Computed values

α-molybdenum(IV) telluride, +1.2% [112̄0]/[0001] shear strain by r²SCAN+rVV10 → energy relative to the unstrained cell 0.213 meV/atom, shear stress 0.220 GPa
ordered Sc₀.₅In₀.₅N (No. 141) by MN15 → calculated smallest direct gap 4.380 eV